Calculated properties

rev-vdW-DF2 predicts that orthorhombic Ba4BiSbO8 (space group Cmmm) has an effective mass of electrons of 0.51 m_e.
GGA-PBEsol predicts that triclinic ordered CuGa0.5Al0.5Se0.5S1.5 (space group P1) has an effective mass of electrons of 0.15 m_e.
vdW-DF-C09 gives InAl6P4Sb3 (space group Cm) an effective mass of electrons of 0.34 m_e.
HSE gives monoclinic MgNb2O6 (space group C2/m) (remark: doubtful) an effective mass of electrons of 1.59 m_e.